DFT results

ordered HfSn$_{0.5}$Ge$_{0.5}$O$_4$ [Pmmn, No. 59]
functional: SevenNet-0 (machine-learned potential)
bulk modulus: 185 GPa

ordered NaInS$_{1.5}$Te$_{0.5}$ [C2, No. 5]
functional: DFT (PBEsol)
bulk modulus: 25 GPa

Bi$_2$ThLi$_2$ [P$\bar{3}$m1, No. 164]
functional: PET-OMat-S (machine-learned potential)
bulk modulus: 35 GPa

MgZrPd2 [I4mm]
functional: MACE-MPA-0 (machine-learned potential)
bulk modulus: 91 GPa

Zn$_2$PdY$_3$ [P4/mmm, No. 123]
functional: PET-OMat-S (machine-learned potential)
bulk modulus: 67 GPa

B2 UAs
functional: SevenNet-l3i5 (machine-learned potential)
bulk modulus: 101 GPa
measured: bulk modulus = 121.6 GPa (8-coordinate, high-pressure phase)

ordered Be$_3$Cd$_{0.5}$Hg$_{0.5}$Te$_4$ [F$\bar{4}$3m, No. 216]
functional: MACE-MPA-0 (machine-learned potential)
bulk modulus: 61 GPa

PtAu8 [I4/mmm]
functional: DFT (PBEsol)
bulk modulus: 186 GPa

GaP [Pa$\bar{3}$, No. 205]
functional: PET-OMAD-S (machine-learned potential)
bulk modulus: 76 GPa
measured: GaP (zincblende, F-43m): bulk modulus = 88.7 GPa

Mo$_2$Ta$_3$Nb$_4$ [P$\bar{3}$m1, No. 164]
functional: DFT (r2SCAN)
bulk modulus: 203 GPa

RbGaAsH [P63mc]
functional: DFT (r2SCAN)
bulk modulus: 37 GPa

Sc2PtCu2 [I4/mmm]
functional: PET-MAD-S 1.6 (machine-learned potential)
bulk modulus: 113 GPa

HgZnCd$_4$Se$_6$ [P1, No. 1]
functional: Stillinger-Weber (force field)
bulk modulus: 56 GPa

GaPt$_6$W [P4/mmm, No. 123]
functional: DFT (PBEsol)
bulk modulus: 270 GPa

AgGdOS [P4/nmm, No. 129]
functional: DFT (r2SCAN)
bulk modulus: 87 GPa

ordered Ga$_{1.25}$Al$_{0.75}$NAs [R3m, No. 160]
functional: SevenNet-0 (machine-learned potential)
bulk modulus: 77 GPa

Co3Cd2 [P4/mmm]
functional: SevenNet-0 (machine-learned potential)
remark: doubtful: it relaxed to a cell whose proportions differ from the given one's by over 8%
bulk modulus: 114 GPa

V$_2$HfN$_2$ [Immm, No. 71]
functional: hybrid DFT (HSE06)
bulk modulus: 253 GPa

Ni$_3$Mo [R$\bar{3}$m, No. 166]
functional: MACE-MPA-0 (machine-learned potential)
bulk modulus: 204 GPa

ordered In$_{0.25}$Ga$_{0.5}$Al$_{0.25}$P [P$\bar{4}$2m, No. 111]
functional: PET-MAD-S 1.6 (machine-learned potential)
bulk modulus: 75 GPa

NiLaO$_6$Br [P312, No. 149], with the lattice vectors of LaNiO$_6$I
functional: hybrid DFT (HSE06)
bulk modulus: 103 GPa

Al$_5$Ti$_4$Ir [P4/mmm, No. 123]
functional: PET-MAD-S 1.6 (machine-learned potential)
bulk modulus: 124 GPa

CsRbAgBi [P21/m]
functional: DFT (r2SCAN)
bulk modulus: 15 GPa

TaTiYO$_6$ [P$\bar{3}$1c, No. 163]
functional: DFT (PBEsol)
bulk modulus: 165 GPa

Au$_7$Ni [I4/mmm, No. 139]
functional: DFT (PBEsol)
bulk modulus: 179 GPa

CuAlCo$_5$ [I4mm, No. 107]
functional: SevenNet-0 (machine-learned potential)
bulk modulus: 166 GPa

PdRhCaGe$_2$ [I$\bar{4}$m2, No. 119]
functional: PET-OMat-S (machine-learned potential)
bulk modulus: 89 GPa

PdKCsSe$_2$ [Imm2, No. 44]
functional: DFT (PBEsol)
bulk modulus: 29 GPa

AlTaO4 [Cmcm]
functional: SevenNet-l3i5 (machine-learned potential)
bulk modulus: 91 GPa

HgMn6Se7 [I-4m2]
functional: MACE-MPA-0 (machine-learned potential)
bulk modulus: 40 GPa

VGeO4 [Pmmn]
functional: PET-OMat-S (machine-learned potential)
bulk modulus: 219 GPa

Ta$_3$Hf$_2$Mo$_3$C$_8$ [P2/m, No. 10]
functional: DFT (r2SCAN)
bulk modulus: 318 GPa